{"formula": "niobium titanium molybdenum nitride NbTi2Mo3N6", "sg": "P3m1, No. 156", "xc": "DFT (PBE)", "ΔHf [eV atom⁻¹]": -0.79}
{"formula": "In5SbSe2Te7", "sg": "P3m1, No. 156", "xc": "DFT-LDA", "remark": "doubtful: it includes the strain energy of another functional's geometry", "ΔHf [eV atom⁻¹]": -0.24}
{"formula": "magnesium gallium oxide MgGa2O4", "sg": "R3m, No. 160", "xc": "r2SCAN meta-GGA", "remark": "doubtful: it includes the strain energy of another functional's geometry", "ΔHf [eV atom⁻¹]": -2.40}
{"formula": "iron sulfide FeS", "sg": "P-62c, No. 190", "xc": "DFT-LDA", "remark": "doubtful: it includes the strain energy of another functional's geometry", "ΔHf [eV atom⁻¹]": -0.53, "measured": "FeS (pyrrhotite-α): formation enthalpy = -100 kJ/mol, or -0.5182 eV/atom (298 K)"}
{"formula": "ordered Ta0.5Nb0.5Ru", "sg": "P4/mmm, No. 123", "xc": "DFT (PBE)", "remark": "doubtful: it includes the strain energy of another functional's geometry", "ΔHf [eV atom⁻¹]": -0.28}
{"formula": "BaSrRuHfO6", "sg": "F-43m", "xc": "DFT (PBEsol)", "remark": "doubtful: it includes the strain energy of another functional's geometry", "ΔHf [eV atom⁻¹]": -2.68}
{"formula": "NaF2", "case": "sheet", "xc": "MS2", "remark": "doubtful: it includes the strain energy of another functional's geometry", "ΔHf [eV atom⁻¹]": -1.49}
{"formula": "hexagonal YAlO3", "xc": "DFT (PBE)", "ΔHf [eV atom⁻¹]": -3.23, "measured": "YAlO3 (perovskite, Pnma): formation enthalpy = -1813.4 kJ/mol (298 K)"}
{"formula": "titanium tungsten aluminum carbide Ti3W3Al2C4", "sg": "P3m1, No. 156", "xc": "DFT (PBEsol)", "ΔHf [eV atom⁻¹]": -0.56}
{"formula": "Ge2ZrHfO6", "sg": "Pmm2", "xc": "DFT-LDA", "remark": "doubtful: it includes the strain energy of another functional's geometry", "ΔHf [eV atom⁻¹]": -2.63}
{"formula": "YSi2NbO8", "sg": "I-4m2, No. 119", "xc": "RPBE", "remark": "doubtful: it includes the strain energy of another functional's geometry", "ΔHf [eV atom⁻¹]": -2.63}
{"formula": "Zn2GaSc3O8", "sg": "Cm", "xc": "DFT-LDA", "ΔHf [eV atom⁻¹]": -2.91}
{"formula": "tungsten cobalt nickel silicide WCoNiSi6", "sg": "P3m1, No. 156", "xc": "vdW-DF", "remark": "doubtful: it includes the strain energy of another functional's geometry", "ΔHf [eV atom⁻¹]": 0.02}
{"formula": "titanium vanadium oxide TiVO4", "sg": "I4_1md, No. 109", "xc": "r2SCAN meta-GGA", "remark": "doubtful: it includes the strain energy of another functional's geometry", "ΔHf [eV atom⁻¹]": -2.96}
{"formula": "terbium cobalt boride Tb2Co21B6", "sg": "Fm-3m, No. 225", "xc": "DFT (PBE)", "ΔHf [eV atom⁻¹]": -0.19}
{"formula": "niobium indium silicide Nb6InSi", "sg": "Pm-3, No. 200", "xc": "DFT (PBEsol)", "ΔHf [eV atom⁻¹]": -0.20}